Q: What does RPBE give for a threefold-coordinated Si atom with one dangling bond and three Si neighbours, near the interface between HfO₂ and Si(001) (0.7 Å into the Si from interface 2, the lower (001) face of Si against HfO2, total charge 0, reaction: Si• + H2O → Si-OH + H) (remark: one path at one site in one model; the bonds that change differ from those named; the released atom ends up bonded, not free; only one step of a longer route, starting from an intermediate; not checked against measurements)?
A: The ETS − E(DB⁰) − E(H₂O, gas) is 0.25 eV and the final-state energy, EFS, with the bare neutral dangling bond and H₂O in the gas phase as the energy zero is -1.37 eV.

Q: What does r²SCAN+rVV10 give for a threefold-coordinated Si atom with one dangling bond and three Si neighbours, near the interface between HfSiO₄ and Si(001) (0.5 Å into the Si from interface 2, the lower (001) face of Si against HfSiO4, total charge 0, reaction: Si• + H2O → Si-OH + H) (remark: one path at one site in one model; the released atom ends up bonded, not free; an end point may not be fully relaxed; more than one step, with one saddle converged; not checked against measurements)?
A: The ETS − E(DB⁰) − E(H₂O, gas) is 0.42 eV.

Q: What does HISS give for a Ge dangling bond (backed by three Ge) near the interface of GeO2 on Ge(001) (1.5 Å into the Ge from interface 2, total charge 0, reaction: Ge• + H2O → Ge-OH + H) (remark: one path at one site in one model; more than one step, with one saddle converged; not checked against measurements)?
A: The ETS − E(DB⁰) − E(H₂O, gas) is 1.67 eV.

Task: estimate the r²SCAN+rVV10 result for a Ge dangling bond (backed by two Si and one Ge) near the interface of SiO2 on relaxed Si0.75Ge0.25(001) (1.4 Å into the Si0.75Ge0.25 from interface 1, total charge 0, reaction: Ge• + H2O → Ge-OH + H) (remark: one path at one site in one model; the released atom ends up bonded, not free; more than one step, with one saddle converged; not checked against measurements).
Answer: ETS − E(DB⁰) − E(H₂O, gas) 1.51 eV

Q: What does RPBE give for a threefold-coordinated Ge atom with one dangling bond and three Ge neighbours, near the interface between SiO₂ and Ge(001) (1.1 Å into the Ge from interface 2, total charge 0, reaction: Ge• + H2O → Ge-OH + H) (remark: one path at one site in one model; the released atom ends up bonded, not free; a higher saddle may be missing; not checked against measurements)?
A: The ETS − E(DB⁰) − E(H₂O, gas) is 1.86 eV.

Task: estimate the r2SCAN result for a Sb_2O≡Ga• centre near the interface of Al₂O₃ on Ga-terminated GaSb(001) (0.2 Å into the GaSb from interface 1, the upper cation-terminated (001) face of GaSb against Al2O3, total charge 0, reaction: Ga• + H2O → Ga-OH + H) (remark: one path at one site in one model; more than one step, with one saddle converged; the released atom ends up bonded, not free; not checked against measurements).
Answer: ETS − E(DB⁰) − E(H₂O, gas) 0.49 eV